DFT results

Crystal	Space group	Method	Result
Li4Sr4Bi3Sb	I4mm	GW (G0W0@r2SCAN)	calculated direct band gap 1.485 eV
As2Ga2PSb	P3m1, no. 156	HSE06	calculated Eg 0.00 eV
LaOSi	C2/m, no. 12	SevenNet-0 (machine-learned potential)	ΔHf -2.12 eV/atom
As2GaNi7	I4/mmm, no. 139	SCAN	near-Fermi-level density of states (DOS, window half-width ≈ 0.2 eV) 0.409 states/eV per atom